[Cr(C$_{6}$H$_{5}$N$_{3}$)(OH)(H$_{2}$O)$_{4}$]²⁺ complex in water, octahedral, quartet, ligand bound by 1 ring N, protonated at ring N; ligand, in any protonation state: benzotriazole by B3LYP-D4/C-PCM with 12 explicit outer waters => average Cr–N bond distance to the ligand ring 2.050 Å, average Cr–OH bond length 1.911 Å, mean Cr–O(H2O) bond length 2.031 Å, count of donated hydrogen bonds to outer-sphere water 10, count of accepted hydrogen bonds from outer-sphere water 4